crystal  space group  case  method  remark  work function Φ [eV]
Ti2WGe2(101) surface  P4/mbm  12.3 Å thick film  HSE06  -  4.02
MgHfZn  P4/nmm  (100) surface, 4.8 Å film  PBEsol  -  3.49
Au5Cu4Ga2(100) surface  C2/m  8.6 Å thick film  PBEsol  -  4.68
La2PtSe(10-10) surface  R-3m  12.0 Å thick film  PBEsol  -  3.27
Zr4Co(010) surface  Ibam  18.9 Å thick film  N12  -  3.23
NbPd(100) surface  C2/m  18.1 Å thick film  r2SCAN  -  4.30
SnO2  -  In incorporated on the Sn sublattice (In_Sn) in a sheet, sublattice concentration 1/12  r2SCAN  -  8.50
TaRuGe(11-20) surface  P-6m2  6.4 Å thick film  HSE06  -  4.51
Fe4Pd4Ni(110) surface  I4/mmm  11.4 Å thick film  HSEsol  -  4.24
Ag3Zn3Al  P63/m  (0001) surface, 11.1 Å film  BEEF-vdW  -  4.69
Mg3YCu3  -  thin film exposing the (0001) face, around 9 Å in thickness, indices relative to the ordered structure's axes, outermost Mg exchanged for Cd  PBEsol  -  3.92
Th2Al2C3(010) surface  Pnnm  11.5 Å thick film  r2SCAN  -  2.92
Nb6MoCr(100) surface  I4/mmm  4.5 Å thick film  r2SCAN  doubtful: the cells may be in different spin or electronic states, so their differences needn't come from the stated change  4.42
TiNb2Mo3(110) surface  Amm2  7.8 Å thick film  r2SCAN  -  3.77
CaIrIn2(010) surface  Cmcm  10.4 Å thick film  r2SCAN  -  2.71
MgLaYAg  P4mm  (110) surface, 5.3 Å film  HSE06  -  3.53
Sc4InAl  -  thin film exposing the (11-20) face, approximately 7 Å thick, with Cd on the outermost Al sites  LDA  -  4.00
Sr2CuGa(11-20) surface  R3m  6.5 Å thick film  r2SCAN  -  2.80
ThCr2Si2-type BaRu2As2  I4/mmm  (101) surface, 11.8 Å film  r2SCAN  -  4.20
Ta2Rh3(010) surface  Fdd2  13.1 Å thick film  PBEsol  -  4.58
FePd3(11-20) surface  R-3m  8.2 Å thick film  HSE06  doubtful: the cells may be in different spin or electronic states, so their differences needn't come from the stated change  4.50
PdCu8(100) surface  I4/mmm  11.5 Å thick film  HSE06  doubtful  4.34
CaLa2Zn(110) surface  P4mm  5.2 Å thick film  r2SCAN  -  2.78
NbWMo3(110) surface  I4mm  8.9 Å thick film  HSE03+SOC  -  4.57
La2Ir2Pt2P3(100) surface  I-4m2  6.1 Å thick film  HISS  -  4.16
Ti2N(10-10) surface  P-31m  11.8 Å thick film  HISS  -  3.02
Pt5Cu7(010) surface  C2/m  12.1 Å thick film  BEEF-vdW  -  4.99
ScAuAg  P4/mmm  (110) surface, 7.4 Å film  HSE12s  -  4.07
B2 VRu(110) surface  -  4.2 Å thick film  r2SCAN+SOC  -  4.71
AuCuSi(110) surface  F-43m  8.1 Å thick film  r2SCAN  doubtful  4.69
MgTi2Ir2  P4/mbm  (100) surface, 11.1 Å film  PBEsol  -  3.99
Ta2Ru  I4/mmm  (001) surface, 14.5 Å film  HSE06  -  4.29